With HSE06, we obtain for Ba1 Ca2 Sr1 Zn1 (P4/mmm, No. 123) (remark: doubtful: it includes the strain energy of another functional's geometry) a formation energy from the elements of 0.00 eV atom⁻¹.

With HSE06, we obtain for Ga1 N1 Ti6 (R-3, No. 148) (remark: doubtful: it includes the strain energy of another functional's geometry) a formation energy from the elements of -0.66 eV atom⁻¹.

With TM, we obtain for Ge3 Se1 Sn2 Te4 (R3m, No. 160) (remark: doubtful: it includes the strain energy of another functional's geometry) a formation energy from the elements of -0.19 eV atom⁻¹.

With HSE06, we obtain for NbVInC (P-3m1) (remark: doubtful: it includes the strain energy of another functional's geometry) a formation energy from the elements of -0.51 eV atom⁻¹.

Calculations on Ag1 Na1 Te1 (P4/nmm, No. 129) with LDA (remark: doubtful: it includes the strain energy of another functional's geometry) yield a formation energy from the elements of -0.48 eV atom⁻¹.

Calculations on BaZnO2 (Cmcm) with MACE-MPA-0 (machine-learned potential) yield a formation energy from the elements of -2.12 eV atom⁻¹.

Calculations on LaScNi2Al2 (P-3m1) with PBEsol yield a formation energy from the elements of -0.50 eV atom⁻¹.

Calculations on Ti4CuInC2 (P-6m2) with LDA yield a formation energy from the elements of -0.59 eV atom⁻¹.

Calculations on Si5C (I-4m2) with WC (remark: doubtful: it includes the strain energy of another functional's geometry) yield a formation energy from the elements of 0.23 eV atom⁻¹.

Calculations on Cl2 O2 Sn2 Zn1 (C2/m, No. 12) with r2SCAN+rVV10 yield a formation energy from the elements of -1.45 eV atom⁻¹.

Calculations on SnSi2O6 (Ima2) with LDA (remark: doubtful: it includes the strain energy of another functional's geometry) yield a formation energy from the elements of -2.60 eV atom⁻¹.

Calculations on SrLaCu4Si4 (Cmmm) with PET-OMAD-S (machine-learned potential) yield a formation energy from the elements of -0.51 eV atom⁻¹.

With HSE06, we obtain for FrRb2Ag3Sb2 (R-3m) a formation energy from the elements of -0.40 eV atom⁻¹.

With r2SCAN+rVV10, we obtain for Al4 Co1 Ir2 (R-3m, No. 166) a formation energy from the elements of -0.76 eV atom⁻¹.

Calculations on C2 Ga1 Sn1 V4 (P-6m2, No. 187) with RPA@r2SCAN yield a formation energy from the elements of -0.46 eV atom⁻¹.

With PET-OMat-S (machine-learned potential), we obtain for SrCa3Rh6Mg2 (R3m) a formation energy from the elements of -0.37 eV atom⁻¹.

With HSE06, we obtain for Ir7 Mn1 (Fm-3m, No. 225) (remark: not the ground state; doubtful) a formation energy from the elements of -0.12 eV atom⁻¹.

With rVV10, we obtain for Se4 Te1 Ti1 (C2/m, No. 12) a formation energy from the elements of -0.50 eV atom⁻¹.

Calculations on Ag1 Al1 Zn2 (I-4m2, No. 119) with PET-OMat-S (machine-learned potential) yield a formation energy from the elements of 0.00 eV atom⁻¹.

With r2SCAN, we obtain for Li2 O4 Rh1 Sc1 (P2/m, No. 10) a formation energy from the elements of -2.37 eV atom⁻¹.

With r2SCAN+D3(BJ), we obtain for Pd1 S4 Sn1 (C2/m, No. 12) a formation energy from the elements of -0.47 eV atom⁻¹.

Calculations on As2 Ni2 Zr1 (I4/mmm, No. 139) with r2SCAN yield a formation energy from the elements of -0.57 eV atom⁻¹.

Calculations on CsGaTe2 (C2/c) with PET-OMAD-S (machine-learned potential) yield a formation energy from the elements of -0.70 eV atom⁻¹.

Calculations on Ag1 Cd1 Cu1 S4 Sn1 (I-4, No. 82) with PET-OMat-S (machine-learned potential) yield a formation energy from the elements of -0.38 eV atom⁻¹.

With PET-OMat-S (machine-learned potential), we obtain for CaZr2Co2 (I4/mmm) a formation energy from the elements of -0.10 eV atom⁻¹.

Calculations on AgSbSn (Pmc21) with HSE06 (remark: doubtful: it includes the strain energy of another functional's geometry) yield a formation energy from the elements of 0.10 eV atom⁻¹.

Calculations on Au1 Cu1 Ga1 In1 Te4 (I-4, No. 82) with optPBE-vdW yield a formation energy from the elements of -0.23 eV atom⁻¹.

With r2SCAN+rVV10, we obtain for Co1 Ni1 P1 (P4/nmm, No. 129) a formation energy from the elements of -0.50 eV atom⁻¹.

Calculations on Mg2VI6 (P-31m) with r2SCAN+D3(BJ)-ATM yield a formation energy from the elements of -1.34 eV atom⁻¹.

Calculations on Mg2 O1 Ra1 S2 (Immm, No. 71) with LDA (remark: doubtful: it includes the strain energy of another functional's geometry) yield a formation energy from the elements of -2.01 eV atom⁻¹.

Calculations on Ag1 In2 Sn2 (P-3m1, No. 164) with PET-OMAD-S (machine-learned potential) yield a formation energy from the elements of 0.06 eV atom⁻¹.

Calculations on Ag1 Cl6 Cs1 Fr1 Tl1 (F-43m, No. 216) with PBEsol+SOC yield a formation energy from the elements of -1.27 eV atom⁻¹.